r2SCAN gives He trapped at a vacancy of O in IrO2 [P42/mnm] (He next to 5 O and 2 Ir) a q$_{Bader}$(He) of -0.06 e and a helium atomic volume V from Bader partitioning of 4.4 Å³.
r2SCAN+rVV10 predicts that polar orthorhombic (Pca21) HfO2 with Ca on 3.12% of the cation sites and W on 3.12% of the cation sites (stress-free, one quasi-random Hf30CaWO64 cell, single domain, axis 1 the long one and 3 along the polarization as counted from fluorite) has an electronic (clamped-ion) part of the piezoelectric coefficient e33 of 0.62 C/m², an e33^int of -2.05 C/m² and a clamped-ion elastic stiffness constant c33 of 451 GPa.
RPBE//r2SCAN+rVV10 predicts that the ligand transfer F* + SiCl(CH3)3 → Cl* + SiF(CH3)3, which hands Cl to a top Hf atom (originally bonded to 5 F and 1 O) on amorphous HfO$_2$ (6.7 F nm⁻²) (1.19 nm² supercell) (remark: not checked against measurements; one patch of a glass that a learned potential made; the surface is metastable, as it has a lower form) has a ΔE$_{ads}$ before reaction (negative if bound) of 0.05 eV, an energy change of reaction, separated reactants to products after desorption of -0.04 eV, an energy of reaction from the isolated reactants to the adsorbed products, without desorption of 0.20 eV and a desorption energy of the volatile product of -0.24 eV.
r2SCAN ΔSCF on HSE06 geometries predicts that a Ga atom (bonded to 2 O at 1.84 to 1.97 Å and 2 N at 1.94 to 1.95 Å; 2.1 Å from the defect's centre; 0.3 Å into the GaN from the interface at the Ga face (0001) of GaN) at interstitial H (charge +1; 1.3 Å into the GaN from the interface at the Ga face (0001) of GaN) in a stack of Al2O3 on GaN(0001) (remark: atoms' shifts narrowly missed their lab check; one small model of the interface; the glass has partly ordered) has a ΔBE (Ga 2p, same atom, with defect minus without) of 0.97 eV.
r2SCAN+rVV10 gives the band of the scissor of SiH2 bonded to two O (mixed with the bend of OH bonded to Ga and In; one mode per cell) at the reacting site after the step O-SiH2(NEt2)* + H2O → O-SiH2(OH)* + HNEt2 (earlier: SiH2(NEt2)2 binds at O-H and loses NEt2 as HNEt2) on amorphous InGaZnO4 with 6.9 OH per nm² (1.2 nm² cell) (remark: not checked against measurements; one small patch, and a learned potential made the glass; the product may have lower forms) an IR band intensity per simulation cell (electric field along the surface normal) of 9.3 km/mol.
rev-vdW-DF2 predicts that Hf(N(CH3)2)3(NH2)Cp adsorbed on Hf/N-terminated HfN(100) (remark: this method missed its lab check) has a formation energy referenced to solid Hf and gas-phase CH$_4$, NH$_3$ and H$_2$ of 4.97 eV.
r2SCAN on HSE06 geometries gives a complex of substitutional Si on the Hf site and substitutional W on the Hf site (SiHf–WHf) in ordered Hf$_{0.5}$Zr$_{0.5}$O$_2$ [No. 7] (polar orthorhombic phase, Hf and Zr in alternate (001) planes, charge 0, spin 1, about C1 symmetry, nucleus: Si with 4 O at 1.65 to 1.70 Å, part of the defect, 4.15 Å from the atom with the most spin) (remark: the isotropic part lacks core polarization) a ²⁹Si a$_{iso}$ of -0.91 MHz and a ²⁹Si anisotropic hyperfine parameter b (with A∥ = a + 2b) of -0.27 MHz.
binary-encounter-Bethe (BEB) theory on Hartree-Fock orbitals with an ωB97M-V threshold predicts that gaseous LiH (name: lithium hydride) (remark: this method missed its lab check) has a peak electron-impact total ionization cross section (TICS) of 3.46 Å².
B3LYP-D4/C-PCM with no outer waters gives Ce(C$_2$HO$_4$)(H$_2$O)$_8$³⁺ (aq) (capped square antiprismatic, singlet, ligand bound by 1 carboxyl O, protonated at carboxyl O; ligand, in any protonation state: oxalate) a Ce–O coordination distance for the bound carboxyl group of 2.187 Å, a shortest Ce–O(aqua) bond length of 2.440 Å and a longest Ce–O(aqua) distance of 2.526 Å.
HSE06-D3(BJ)//r2SCAN+rVV10 gives the etch step (*Ge)2GeBr2 + Br(g) → (*Ge)GeBr3 + *Ge• (Br• breaking the Ge-Ge back bond; once the site has reacted with 1 Br2) on (2×1)-reconstructed Ge(100) carrying one Br on every dimer atom (1.28 nm² supercell) (remark: this method missed its lab check on barriers; includes the strain of a crowded layer; its electronic state is in doubt; one ligand starts as a bridge to another atom; other bonds change too; semilocal DFT tends to lower or remove radicals' barriers; without the halogen atom's spin-orbit coupling) an apparent activation barrier relative to the separated reactants of -0.04 eV.
transition-state theory on PBEsol with r2SCAN+rVV10's prefactor predicts that an isolated Na adatom on H-terminated Si(100)-(2×1) (one H per dimer atom) (remark: the same calculation in r2SCAN+rVV10 missed its lab check on barriers; only a scale, as the barrier is under 3 kT) has a Γ$_{hop}$ per path in the easiest direction at 25 °C of 1.5e+11 s⁻¹, a Γ$_{hop}$ per path in the easiest direction at 100 °C of 2.1e+11 s⁻¹, a Γ$_{hop}$ per path in the easiest direction at 250 °C of 3.1e+11 s⁻¹ and a Γ$_{hop}$ per path in the easiest direction at 400 °C of 3.9e+11 s⁻¹.
r2SCAN predicts that substitutional Ru on the Mg site (RuMg) in ordered Mg$_{0.5}$Zn$_{0.5}$O [No. 26] (alloy with ordered site occupancies) has a shortest Ru–O bond length, q = +3 of 1.82 Å, a Ru displacement from the ideal lattice site, charge state +3 of 0.36 Å, a shortest Ru–O bond length, q = +2 of 1.90 Å, a Ru displacement from the ideal lattice site, charge state +2 of 0.30 Å, a shortest Ru–O bond length, q = +1 of 2.07 Å and a Ru displacement from the ideal lattice site, charge state +1 of 0.02 Å.